| Compound | Space group | Case | Functional | Remark | Result |
|---|---|---|---|---|---|
| cubic Ni3Ga | Pm-3m | slip by 1/2[1-10] on the (111) plane, between atomic planes 2.04 Å apart | LDA on r2SCAN geometries | not checked against measurements | unstable stacking energy, atoms relaxed laterally as well as along the fault normal 452 mJ/m² |
| one Cs atom on free-standing monolayer h-BN with a single B vacancy whose 3 rim atoms are replaced by O | - | where it lands, in a periodic sheet of 71 atoms | HSE06+rVV10 on r2SCAN+rVV10 geometries | - | energy of the highest occupied state referenced to the atom-side vacuum level -2.27 eV; lowest unoccupied level relative to vacuum on the atom side -1.77 eV |
| rutile TiO2 with 1 Mg for Ti and 1 O vacancy in 8 formula units | - | lowest arrangement found, (001) film at +2% biaxial strain, space group P1 | GGA-PBEsol | not checked against measurements | frequency of the lowest optical mode at Γ in the 23-atom cell without LO-TO splitting 48 cm-1; maximum zone-center optical frequency ω_max for the 23-atom cell excluding LO-TO splitting 846 cm-1 |
| amorphous-phase Ta2O5 | - | one He atom, at one cell's lowest site, centred 2.41 Å from the nearest atom of the undisturbed glass, closest contact He to O 2.46 Å | r2SCAN+rVV10 | not checked against measurements; a learned potential made the glass | incorporation energy E_inc (free-gas reference, negative means bound) 0.04 eV; change in zero-point energy on dissolution 0.04 eV |
| AlN in the flat-layer P6_3/mmc-type hexagonal structure (planarity imposed), with Mg on 8.33% and Zr on 8.33% of cation sites | - | stress-free, one quasi-random Al40Mg4Zr4N48 cell | LDA | not checked against measurements | a-axis lattice parameter 3.335 Å; c lattice parameter 4.193 Å |
| [Ru(C2F3O2)(H2O)5]²⁺(aq) | - | octahedral, doublet, ligand bound by 1 carboxyl O; ligand, in any protonation state: trifluoroacetate | B3LYP-D4/C-PCM with no outer waters | - | maximum harmonic frequency ω_max 3779 cm-1 |
| adsorbate-free Ru(0001) surface | - | ordered monolayer of the phosphonic acid C8H19O3P (R-PO(OH)2 → RPO3H* + ½ H2, R = octyl), 3.17 molecules per nm², 1 per cell | r2SCAN+rVV10 on rev-vdW-DF2 geometries | not checked against measurements | monolayer formation energy per molecule from the uncoated substrate and the vapor (negative values favorable) -2.86 eV; substrate workfunction (WF) before SAM deposition 5.17 eV |
| the gas-phase dissociative electron attachment e⁻ + RhF2(OH) → RhF(OH) + F⁻ | - | - | ωB97M-V//ωB97X-D3(BJ) | not checked against measurements | Eth (thermochemical, 0 K) -0.50 eV |
| cubic Al3Sc (scandium trialuminide) | Pm-3m | bound B–vacancy pair, with the vacancy on the Sc site,, B next to 4 Al and 1 Sc | r²SCAN | - | closest B-Al contact 2.08 Å; closest B-Sc contact 2.47 Å; off-centre distance of boron from the closest ideal scandium site (vacated) 1.66 Å |
| Ti2N | P42/mnm | interstitial F, under 1 bar of F2, if no compound forms | r2SCAN+rVV10 on rescaled r2SCAN geometries | not checked against measurements; beyond the dilute limit, so only a formal value | log10 of the fluorine solubility (atoms per host atom) at 100 °C 35.7; log10 of the fluorine solubility (atoms per host atom) at 400 °C 18.0; log10 of the fluorine solubility (atoms per host atom) at 800 °C 9.8 |
| amorphous HfSiO4 | - | one H2 molecule, at one cell's bottleneck, in a ring of 2 Hf, 4 Si and 6 O atoms, centred 2.23 Å from the nearest atom of the undisturbed glass, closest contact H to O 2.12 Å | r2SCAN on r2SCAN+rVV10 geometries | not checked against measurements; a learned potential made the glass | activation energy of permeability (peak of the lowest-barrier path across the glass, gas-phase reference) 0.42 eV; migration energy Em (deepest site to the peak of the lowest-barrier path across the glass) 0.49 eV |
| the gas-phase dissociation CH2CHO → C2H3 + O | - | parent molecule: vinoxy radical | ωB97M-V//ωB97X-D3(BJ) | not checked against measurements | bond strength (BDE, 0 K) 5.51 eV |
| clean c-TaN(100) with a distorted structure | - | surface Ta atom (bonded to 5 N, and to Cl of the adsorbate; 0.7 Å below the adsorbate-free surface's top heavy atom) beside intact adsorbed SiMe3Cl, coverage 0.65 per nm² | r2SCAN ΔSCF on r2SCAN+rVV10 geometries | its lab check passed, but had no case like this; the thin slab distorts; the surface is metastable, as it has a lower form; the slab is probably too thin, so it may be 0.4 eV off; at best metastable, as a reacted form is lower | Ta 4f7/2 chemical shift referenced to the substrate's own Ta 4f7/2 line -0.04 eV; Ta 4f7/2 initial-state shift vs. the substrate line -0.13 eV; final-state contribution to the Ta 4f7/2 core-level shift relative to the substrate peak 0.09 eV |
| amorphous HfO2 with 6.7×10¹⁴ OH/cm² | - | reaction [C4H9S]* + Ru(EtCp)2 → EtCp* + [C4H9S]Ru(EtCp) (Ru(EtCp)2 = bis(ethylcyclopentadienyl)ruthenium) at a full inhibitor layer of butanethiol (bound by BuSH + OH* → C4H9S* + H2O; 3.3 per nm²), less one molecule per cell,, 1.19 nm² cell | r2SCAN+rVV10 | not checked against measurements; one patch of a glass that a learned potential made; the separated products may be too high | reaction energy from the separated reactants to the separated products 2.87 eV |
| tausonite (strontium titanium trioxide) | - | Cr substitutional on Sr | DD-RSH-CAM | - | closest chromium–oxygen distance, charge state +3 1.50 Å; Cr off-site displacement, q = +3 1.18 Å; closest chromium–oxygen distance, charge state +1 1.86 Å; Cr off-site displacement, q = +1 1.05 Å; closest chromium–oxygen distance, charge state 0 2.14 Å; Cr off-site displacement, q = 0 0.80 Å |
| cubic CoAl (cobalt monoaluminide) | Pm-3m | bound F–vacancy pair, with the vacancy on the Al site,, F next to 4 Al and 1 Co, one Co atom moved from its own site to a site of Al | r²SCAN | run without spin, though r2SCAN would give the crystal moments | lowest of the three local vibrational mode energies of F (host atoms fixed) 14 meV; energy quantum of the second-highest of the three localised fluorine vibrations with the host held fixed 20 meV; ħω_max of the three F modes (fixed host) 38 meV |
| unsupported (010) thin film of β-phase (C2/m) Ga2O3 with a thickness of 10 cation layers | - | indexed on a 12.2 × 3.0 × 5.8 Å cell, with 2 NH3 taken up on each face per 69 Å² cell | r2SCAN+rVV10 | not checked against measurements | surface energy σ (mean of both faces, relative to the crystal and free NH3 at 0 K) 0.9 J/m²; energy relative to the bulk β (C2/m) phase and free NH3 at 0 K 189.8 meV per cation; [E(slab + n NH3) − E(bare slab) − n E(NH3)]/n -1.945 eV |
| Ti(NH2)F3* dissociation to Ti(NH)F3* + H* on the TiN(100) surface exposing both N and Ti | - | - | rev-vdW-DF2 | this method puts whole depositions too far uphill | reaction energy for separately adsorbed reactants and products 0.92 eV |
| reaction Al(CH3CH(CH2)CH3)(Cp)* → Al(Cp)* + CH3CH(CH2)CH3* on Al-terminated Al3Ta(110) | - | - | optB88-vdW//rev-vdW-DF2 | the same calculation in rev-vdW-DF2 missed its lab check; an earlier saddle may be higher | barrier height from the adsorbed reactant to the transition state 0.48 eV |
| Al | Fm-3m | coherent twin boundary on (111), under 3% tensile strain along the plane's normal, counting the work against that constant stress | LDA on r2SCAN geometries | not checked against measurements | planar fault energy 47.7 mJ/m² |
| InGaZnO4 with an amorphous structure | - | O atom (bonded to 1 In, 2 Ga and 1 Zn; 3.63 Å from the defect) at interstitial H (charge -1; as a hydroxyl; nearest metals Ga at 2.5 Å, Ga at 2.7 Å, In at 2.8 Å, Ga at 3.2 Å and Zn at 3.2 Å) | r²SCAN | not checked against measurements; a learned potential made the glass; it may ionize in a larger cell; metals trap two of the electrons, and in HSE06 such forms are almost never as stable as charge +1; includes a lasting rearrangement of the glass; without the cell's charged background, about 0.2 eV higher per unit of positive charge; with the core hole its sign may differ | O 1s BE shift (initial state only) vs. mean O BE of the defect-free film 0.59 eV; initial-state oxygen 1s core-electron binding energy minus that of the same atom without the defect -0.17 eV |
| ZrN | Fm-3m | interstitial Zn | optB86b-vdW on r2SCAN geometries | not checked against measurements; it pushes an atom of N off its site | impurity formation energy of Zn with μ_Zn = E_bulk(Zn) 8.00 eV |
| dissociation of TiBr3* into TiBr2* and Br* on the Si-terminated TiSi(210) surface (lattice parameters b < c < a) | - | - | harmonic transition-state theory on r2SCAN+rVV10//rev-vdW-DF2 | the same calculation in rev-vdW-DF2 missed its lab check on barriers | log10 of the rate constant of the forward reaction in s⁻¹ at 200 °C 6.3; log10 of the rate constant of the forward reaction in s⁻¹ at 300 °C 7.4; log10 of the rate constant of the forward reaction in s⁻¹ at 400 °C 8.1; log₁₀(k_−1/s⁻¹), reverse step, per site with θ = 1 for each reacting adsorbate, T = 300 °C 11.7 |
| isolated slab with 8 metal-atom layers built from bulk ferroelectric Pca21 ZrO2 in the (011) orientation | - | polar axis c, with 1 × (O replaced by N on the positive face and H⁺ added on the negative face) per 38 Å² cell | r2SCAN+rVV10 | not checked against measurements | interlayer spacing between cation layers 1 and 2 (numbered from the positively polarized surface) 1.283 Å; interlayer spacing between cation layers 2 and 3 (numbered from the positively polarized surface) 2.022 Å; interlayer spacing between cation layers 3 and 4 (numbered from the positively polarized surface) 1.726 Å; interlayer spacing between cation layers 4 and 5 (numbered from the positively polarized surface) 1.845 Å; interlayer spacing between cation layers 5 and 6 (numbered from the positively polarized surface) 1.749 Å; interlayer spacing between cation layers 6 and 7 (numbered from the positively polarized surface) 1.880 Å |
| tetragonal La3Cu4P4O2 | I4/mmm | r2SCAN structure | r2SCAN + Boltzmann transport with a constant mean free path | not checked against measurements | transverse orbital magnetoresistance Δρ/ρ at Bλ = 100 T nm (averaged over three axes) 1.2 %; transverse orbital magnetoresistance Δρ/ρ at Bλ = 1000 T nm (averaged over three axes) 46 %; orbital contribution to the longitudinal magnetoresistance at Bλ = 100 T nm, averaged over x, y and z 0.38 %; orbital contribution to the longitudinal magnetoresistance at Bλ = 1000 T nm, averaged over x, y and z 6.7 % |
| solid W2(O2CCF3)4 | - | molecules joined by long bonds, space group P-1, 1 formula unit per primitive cell, hypothetical packing copied from the Mo analogue | rev-vdW-DF2 | - | calculated density 3.399 g/cm3; lowest optical phonon frequency ω_opt(Γ) 38 cm-1 |
| W_In-H complex near the a-HfO2/a-In3GaZn2O8 interface | - | 1.3 Å into the amorphous In3GaZn2O8 from interface 1 | HSE06 | one site in one model; one charge is only metastable; the glass itself may hold the carrier; includes a wider rearrangement of the stack; its depth differs with its charge; this method missed its lab check | +4/+3 CTL referenced to the VBM of amorphous In3GaZn2O8 2.43 eV; +3/+2 CTL referenced to the VBM of amorphous In3GaZn2O8 2.91 eV; +3/+1 CTL referenced to the VBM of amorphous In3GaZn2O8 2.64 eV |
| CH3C(O)2CHC(CH2)O* → CH3C(O)2CHC(CH)O* + H* on Mo(110) | - | - | rev-vdW-DF2 | this method missed its lab check | barrier height from the adsorbed reactant to the transition state 0.72 eV |
| monoclinic (P21/c) Hf0.5Zr0.5O2 with Zn on 3.12% of the cation sites and compensating vacancies on 1.56% of the O sites | - | clamped to the polar phase's (001) plane at +2% biaxial strain, in its own lowest orientation, one quasi-random Zr16Hf15ZnO63 cell | r2SCAN+rVV10 | not checked against measurements | shortest lattice parameter of the pseudocubic cell 5.135 Å; second-longest pseudocubic lattice parameter 5.139 Å; longest pseudocubic lattice parameter 5.348 Å |
| hexagonal zirconium monophosphide | - | r2SCAN structure | PBEsol + Boltzmann transport with a constant mean free path | the same calculation in r2SCAN missed its lab check | ordinary low-field Hall coefficient RH for B ∥ a at 295 K (negative for electrons) -9.96 ×10⁻¹⁰ m³/C; weak-field ordinary Hall constant at 295 K for a c-axis field (positive if hole-like) -6.30 ×10⁻¹⁰ m³/C; ordinary Hall effect (OHE) coefficient averaged over orientations at 295 K (weak field, negative for electrons) -8.74 ×10⁻¹⁰ m³/C |
| pair of neutral Be and Ge atoms in vacuum | - | lowest electronic state found, classical scattering by the repulsive part of the potential, by centre-of-mass energy | scalar-relativistic PBE0 | not checked against measurements | elastic momentum-transfer cross section Qm at 100 eV 1.92 Å²; elastic momentum-transfer cross section Qm at 300 eV 1.00 Å²; elastic momentum-transfer cross section Qm at 1000 eV 0.423 Å²; elastic momentum-transfer cross section Qm at 3000 eV 0.164 Å² |
| reaction chd* → cyclo[CH2CHCHCHCHCH]* + H* on Si-terminated C54-TiSi2(111) | - | chd: 1,3-cyclohexadiene | harmonic transition-state theory on r2SCAN+rVV10//rev-vdW-DF2 | the same calculation in rev-vdW-DF2 missed its lab check on barriers | log10 of the rate constant of the forward reaction in s⁻¹ at 200 °C 6.9; log10 of the rate constant of the forward reaction in s⁻¹ at 300 °C 8.1; log10 of the rate constant of the forward reaction in s⁻¹ at 400 °C 9.0; log₁₀(k_−1/s⁻¹), reverse step, per site with θ = 1 for each reacting adsorbate, T = 300 °C 8.0; log10 γ at 300 °C, γ = reaction probability per gas-surface collision -2.7 |